DFT results

Formula & Space group & Case & Method & Remark & Result \\
\hline
Ca2Sn & Pnma & interstitial Li & r2SCAN with HSE06 band edges & - & transition level above valence band (+1/0) 0.39 eV; transition level below conduction band (+1/0) 0.01 eV \\
GaCdCuS$_{3}$ & Cm & Si on the Ga site & r2SCAN with HSE06 band edges & - & transition level above valence band (+1/0) 1.39 eV; transition level below conduction band (+1/0) 0.02 eV \\
Hg3CdS4 & I-42m & S vacancy & r2SCAN+rVV10 with HSE06 band edges & further charges may be stable & transition level above valence band (+2/0) 0.71 eV; transition level below conduction band (+2/0) 0.10 eV \\
TaBi$_{3}$O$_{7}$ & P$\bar{1}$ & H interstitial & r2SCAN with HSE06 band edges & further charges may be stable & transition level above valence band (+1/-1) 2.72 eV; transition level below conduction band (+1/-1) 1.01 eV \\
In$_{2}$ZnAg$_{2}$S$_{5}$ & Cm & missing Ag atom, 2a position with (x, y, z) = (0.21, 0, 0.21) & HSE06 hybrid DFT & - & transition level above valence band (0/-1) 0.11 eV; transition level below conduction band (0/-1) 1.13 eV \\
GaTeCl & Pnnm & missing Ga atom & r2SCAN+rVV10 with HSE06 band edges & further charges may be stable & transition level above valence band (+1/0) 0.54 eV; transition level below conduction band (+1/0) 2.49 eV; transition level above valence band (0/-1) 1.27 eV; transition level below conduction band (0/-1) 1.75 eV; transition level above valence band (-1/-2) 2.08 eV; transition level below conduction band (-1/-2) 0.95 eV \\
Ga$_{2}$TeS$_{2}$ & I4$_{1}$md & H interstitial & HSE06 hybrid DFT & - & transition level above valence band (+1/-1) 1.89 eV; transition level below conduction band (+1/-1) 1.13 eV \\
ordered ZnTe$_{0.5}$Se$_{0.5}$ & R3m & missing Zn atom, 3a position with (x, y, z) = (0, 0, 0.49) & HSE06 hybrid DFT & - & transition level above valence band (0/-1) 0.06 eV; transition level below conduction band (0/-1) 1.48 eV; transition level above valence band (-1/-2) 0.25 eV; transition level below conduction band (-1/-2) 1.30 eV \\